orthorhombic ZrHf2NbN4 [Cmmm, no. 65]; DFT-LDA; density of states within about 0.2 eV of the Fermi level: 0.369 states/eV per atom